* RbK2Bi (space group Fm-3m): DFT (PBEsol) heat of formation -0.37 eV/atom
* MgRhCuZn (space group Pmmm): DFT (PBEsol) bulk elastic modulus 134 GPa